Simulation summary

crystal & space group & case & functional & result & experiment \\
\hline
B2 OsSi & - & +1.5% shear deformation between [110] and [001] & PBEsol & softest optical mode frequency at q = 0 (negative if unstable) 230.1 1/cm & - \\
TiNb$_{3}$CN$_{3}$ & P4/mmm & - & PET-OMat-S (machine-learned potential) & softest optical mode frequency at q = 0 (negative if unstable) -194.7 1/cm & - \\
rutile HfO$_{2}$ & - & at 3 GPa & PBE & softest optical mode frequency at q = 0 (negative if unstable) 95.23 1/cm; mean high-frequency relative permittivity 4.644 & HfO2 (phase not stated) at ambient pressure: electronic permittivity = 4 (from refractive index squared) \\
AgInS$_{2}$ & I$\bar{4}$2d & constrained to the AgInSe$_{2}$ lattice & LDA & softest optical mode frequency at q = 0 (negative if unstable) 45.72 1/cm & - \\
RuAl2 & Fddd & +2% uniaxial strain along [100] & r²SCAN & softest optical mode frequency at q = 0 (negative if unstable) 122.0 1/cm & - \\
rock-salt ScS & - & under biaxial strain of +1.5% in the (110) plane & BLYP & softest optical mode frequency at q = 0 (negative if unstable) 239.2 1/cm & - \\
ZB InAs & - & under biaxial strain of -1% in the (001) plane & PET-OMat-S (machine-learned potential) & softest optical mode frequency at q = 0 (negative if unstable) 200.8 1/cm & - \\
SnGeSi$_{6}$ & P$\bar{4}$2m & - & PBEsol & softest optical mode frequency at q = 0 (negative if unstable) 75.80 1/cm & - \\
AuSbAsBr & R3m & - & PET-MAD-S 1.6 (machine-learned potential) & softest optical mode frequency at q = 0 (negative if unstable) 54.80 1/cm & - \\
NiSi2 & Fm-3m & +2.4% uniaxial strain along [001], other dimensions held & GFN1-xTB (tight binding) & softest optical mode frequency at q = 0 (negative if unstable) 142.6 1/cm & - \\
CoSn$_{2}$ & I4/mcm & under biaxial strain of +3% in the (001) plane & PBEsol & softest optical mode frequency at q = 0 (negative if unstable) 88.39 1/cm & - \\
Pb$_{2}$TiSnO$_{6}$ & P4/mmm & - & MACE-MPA-0 (machine-learned potential) & softest optical mode frequency at q = 0 (negative if unstable) -235.5 1/cm & - \\